Calculated properties

According to ωB97M-V/SMD//B3LYP-D4, the aqueous cleavage of the Si-O bond of Si(CH=CH2)(CH3)2-OSiH3 (a cluster model of a silylated oxide or low-k film) by water (helped by H3PO4) (3 extra explicit H2O, [etchant] = 1 M, associative pathway) (remark: this method missed its lab check) has a ΔG(separated reactants → reactant complex) at 25 °C of 20.2 kJ/mol, a first transition-state Gibbs energy referenced to infinitely separated reactants (silicon–oxygen bond formation and 2 hydrogen transfers, 25 °C) of 102.3 kJ/mol, a ΔG(INT) vs. separated reactants (adduct, 25 °C) of 100.5 kJ/mol and a G(product complex) − G(separated reactants) at 25 °C of 35.2 kJ/mol. According to CCSD(T)//ωB97X-D3(BJ), the gas-phase conversion of MoF5I to MoF4I2 via protonolysis by HI with release of HF (remark: the same calculation in ωB97M-V missed its lab check on activation energies; its basis overbinds saddles with such heavy atoms, so the barrier is probably too low) has a Δ‡H at 298 K (singlet PES, referenced to separated reactants) of 82.2 kJ/mol. At the binary-encounter-Bethe (BEB) theory on G0W0 levels//ωB97X-D3(BJ) level, gaseous YCl2(SH) (name: dichloro(sulfanyl)yttrium) (remark: not checked against measurements) shows a peak value of the total electron ionisation cross-section Q_ion of 15.6 Å² and an incident electron energy at maximum ionization cross section of 64 eV. According to rev-vdW-DF2, an ordered monolayer of the phosphonic acid C18H39O3P (R-PO(OH)2 → RPO3* + H2, R = octadecyl) on bare NiAl(110) (4.33 molecules per nm², 1 per cell) has a total number of gauche linkages in the tails of 0 per cell, an average number of bonds anchoring the adsorbate to the surface of 4 per molecule, an average O–Al bond length (molecule–surface) of 1.90 angstrom and a distance from the adsorbed molecule's O to the surface Ni it is bonded to of 2.09 angstrom. At the HSE06 on r²SCAN geometries level, a Ga atom (bonded to 5 O; 3.88 Å from the defect) at an O vacancy holding one H (charge +1; as H on metal; the missing O was bonded to 4 In; nearest metals In at 2.0 Å, In at 2.3 Å, In at 2.4 Å, In at 2.5 Å and In at 3.3 Å) in amorphous In-Ga oxide (In:Ga = 2:1) (remark: such values missed their lab check; a learned potential made the glass; includes a lasting rearrangement of the glass) shows a quadrupole interaction constant C_Q of the ⁷¹Ga nucleus of -9.8 MHz. According to PBEsol on HSE06 geometries, C on O's site next to Ti on Zr's site in monoclinic ZrO2 in P21/c (charge -1, spin 1/2, on the O site with 4 Zr at a mean 2.21 Å, about C1 symmetry, nucleus: Zr with 6 O at 2.04 to 2.30 Å and 1 C at 2.35 Å, 2.35 Å from the atom with the most spin) (remark: hardly checked against measurements for such a metal; this charge is never the stable one; the isotropic part is numerically unsure by about 3 MHz; the isotropic part lacks core polarization) has an isotropic hyperfine parameter a for zirconium-91 of -59.1 MHz. According to DD-r²SCAN, a Fe atom occupying a Mg lattice site in rock-salt MgO (overall spin moment 4 μB when the defect charge is +2, 5 μB when it is +1) (remark: such values missed their lab check) has an energy of the effective phonon mode at charge +2, 1D configuration coordinate for the +2/+1 transition of 57 meV, a Franck–Condon relaxation energy in charge state +1 after a vertical transition from charge state +2 of 1.50 eV, a Huang–Rhys factor for lattice relaxation after the charge-state change +2 → +1, evaluated in charge state +1 of 23, an energy of the effective phonon mode at charge +1, 1D configuration coordinate for the +2/+1 transition of 60 meV and an emission FWHM at 0 K for electron capture in charge state +2 of 0.81 eV. According to PBEsol on HSE06 geometries, a F atom occupying an O lattice site paired with a Zr atom occupying a Si lattice site in α-quartz SiO2 (charge 0, spin 1/2, about C1 symmetry, nucleus: O with 1 Si at 1.60 Å and 1 Zr at 1.93 Å, 1.93 Å from the atom with the most spin) (remark: this charge is never the stable one) has a ¹⁷O hyperfine coupling (Axx + Ayy + Azz)/3 of 2.82 MHz, an electron–nuclear dipolar coupling constant T for ¹⁷O (A∥ = A_iso + 2T) of -1.05 MHz, a ¹⁷O nuclear quadrupole coupling e²Qq/h of -2.11 MHz and an integrated spin magnetization in the atom's Voronoi volume of 0.020 electrons. According to DFT (r2SCAN), a Bi atom occupying a P lattice site in zinc-blende AlP has a Bi–Al nearest-neighbour bond length for charge +1 of 2.63 angstrom and an off-center distance of the Bi dopant, charge state +1 of 0.08 angstrom. According to RPBE//r²SCAN+rVV10, the reaction Zr* + 4 F* + SiH4(g) → Zr vacancy + ZrHF3(g) + SiH3F(g) at a top Zr atom (originally bonded to 6 F) on β-ZrF4 (-111) facet (surface unit cell of 1.80 nm²) (remark: r2SCAN+rVV10 missed its lab check on which materials etch) has a ΔE_rxn per atom removed (overall reaction) of 1.66 eV. At the hybrid DFT (HSE06) level, an Os atom occupying a Hf lattice site in monoclinic HfO2 in P2_1/c (charge 0, spin 1, about C1 symmetry, nucleus: Hf with 7 O at 2.04 to 2.22 Å, 3.17 Å from the atom with the most spin) shows an integrated spin magnetization in the atom's Voronoi volume of 0.002 electrons and a s contribution to the site's PAW-sphere spin magnetisation of 0.001 electrons. According to r²SCAN on r²SCAN+rVV10 geometries, a C atom (bonded to 3 H and N; one of 6 alike) of intact adsorbed SiH(NMe2)3 on clean Co(0001) (surface coverage 1.19 nm⁻²) (remark: at best metastable, as a reacted form is lower) has a ground-state QTAIM charge of C of 0.40 e and a spread of initial-state C 1s binding-energy shifts over like sites (maximum minus minimum) of 0.10 eV. At the r²SCAN+rVV10//rev-vdW-DF2 level, the reaction Pt(PF3)2* → Pt(PF3)* + PF3* on Si-terminated PtSi(011) (axes b < a < c) precovered with 10.1 Si per nm² (1.58 nm² cell) (remark: the same calculation in rev-vdW-DF2 missed its lab check on clean surfaces' barriers) shows a forward barrier Ea,fwd, referenced to the adsorbed reactant of 0.70 eV and a reverse Ea relative to isolated adsorbed products of 0.30 eV. According to DFT (r2SCAN), H_i defect in amorphous In-Hf-Zn oxide, cation ratio In:Hf:Zn = 3:1:2 (charge +1, hydroxyl O bonded to Zn at 1.99, 2.14 and 2.16 Å, next O at 2.05 Å from H) (remark: a learned potential made the glass; this method's wavenumbers just missed their lab check) has a harmonic O-H stretching frequency of 3653 cm⁻¹, a r(O–H) of 0.970 angstrom and a Bader net charge on hydrogen of 0.56 e. According to rev-vdW-DF2//r²SCAN+rVV10, the etch step CH3F(g) → CH3 (on 1 O) + F (on 1 Ti), with the surface's Ti-O parted (CH3F breaking its C-F bond) on bare anatase TiO2(001) (1.28 nm² cell) (remark: not checked against measurements; the surface is metastable, as it has a lower form) has a ΔE_ads before reaction (negative if bound) of -0.55 eV and an E(product) − E(separated reactants) of -2.34 eV. At the DFT (PBEsol) level, the polar Pca2₁ phase of Hf0.75Zr0.25O2 with 6.25 cat.% Al and compensating vacancies on 1.56% of O sites (zero stress, one Hf23Zr7Al2O63 special quasirandom structure (SQS)) (remark: not checked against measurements) shows a computed energy band gap (counting any defect levels) of 3.67 eV. According to HISS, a Pd atom occupying a Cd lattice site in zinc-blende CdTe in F-43m (overall spin moment 3 μB when the defect charge is +1, 2 μB when it is 0) has an offset ΔQ of the potential energy curve minima for charge states +1 and 0 of 4.90 amu^½ Å and a maximum ionic displacement between the +1 and 0 charge states of 0.19 angstrom. According to r²SCAN+rVV10, the reaction N-H* + Mn(iPr-amd)2 → N-Mn(iPr-amd)* + HiPr-amd (first ligand exchange; iPr-amd = N,N'-diisopropylacetamidinato) on β-Si3N4(0001) surface with 6.0 NH2/nm² and 6.0 NH/nm² (surface cell area 1.50 nm²) has a Bader charge of the reacting H atom at the transition state of 0.52 e and a Bader charge of the reacting Mn atom at the transition state of 1.42 e. At the G0W0@ωB97X-D3(BJ)//ωB97X-D3(BJ) level, gaseous Co(NH2)(cod) (name: amido(1,5-cyclooctadiene)cobalt) (remark: not checked against measurements) shows a BE of occupied level 31 (levels counted from the highest, degeneracies grouped) of 17.5 eV, a BE of occupied level 32 (levels counted from the highest, degeneracies grouped) of 18.3 eV, a BE of occupied level 33 (levels counted from the highest, degeneracies grouped) of 19.7 eV, a BE of occupied level 34 (levels counted from the highest, degeneracies grouped) of 21.7 eV, a BE of occupied level 35 (levels counted from the highest, degeneracies grouped) of 22.3 eV and a BE of occupied level 36 (levels counted from the highest, degeneracies grouped) of 24.0 eV. At the r²SCAN ΔSCF on HSE06 geometries level, a C atom (bonded to 1 H at 1.09 Å and 3 Si at 1.85 to 1.86 Å; bonded to the added H; 3.9 Å into the 4H-SiC from the interface at the Si face (0001) of 4H-SiC) at a Si vacancy with added 2 H (charge -2; 3.4 Å into the 4H-SiC from the interface at the Si face (0001) of 4H-SiC) in a stack of SiO2 on polar 4H-SiC surfaces (remark: atoms' shifts narrowly missed their lab check; one small model of the interface) shows a ΔBE(C 1s) vs. the interior average of defect-free 4H-SiC of -0.99 eV. According to RPBE//rev-vdW-DF2, BH3 adsorbed on the Ir(211) surface with 1.6 preadsorbed acetylacetonate ligands per nm² (1.82 nm² cell, acac: acetylacetonate) (remark: the same calculation in rev-vdW-DF2 missed its lab check on clean surfaces; a bond is so stretched that an adsorbate may be little more than its pieces; an adsorbed state may be short-lived; the layer has a lower arrangement that the search missed; the search may have missed a lower arrangement of the layer) has a chemisorption or physisorption energy (negative if bound) of -1.47 eV. At the DFT (r2SCAN) level, a Ga atom (with a share of the trapped electrons; neighbours O at 1.92, 1.95 and 1.97 Å; H at 1.95 Å; nearest metal Ga at 2.48 Å; 1.46 Å from the defect) at an O vacancy holding one H (charge -1; as H on metal; the missing O was bonded to 3 Ga; nearest metals Ga at 1.5 Å, Ga at 1.8 Å, Ga at 2.2 Å, Ga at 3.3 Å and Ga at 3.4 Å) in amorphous Ga2O3 (a-Ga2O3) (remark: a learned potential made the glass; metals trap two of the electrons) shows a number of s electrons gained within the atom's sphere on introducing the defect of 0.10. At the rev-vdW-DF2 level, subsurface interstitial S under the Al-terminated Al3Ta(110) surface (1.4 S atoms/nm², most stable site 2.15 to 5 Å deep) (remark: metastable, as a structure with a displaced host atom lies over 1 eV lower) shows a height of the sulfur atom over the uppermost atoms of the pristine surface of -5.19 angstrom, a distance between S and the closest Al atom of 2.08 angstrom, a distance between S and the closest Ta atom of 2.32 angstrom and a net charge on sulfur (Bader partitioning) of -2.04 e. At the r²SCAN+rVV10 level, polar orthorhombic (Pca21) ZrO2 with Ba on 6.25% of the cation sites and compensating vacancies on 3.12% of the O sites ((111) film at 0% biaxial strain, one quasi-random Zr30Ba2O62 cell, lowest unconstrained path found for polarization reversal in 32 formula units) (remark: not checked against measurements) shows an activation barrier for ferroelectric switching of 22.6 meV per formula unit.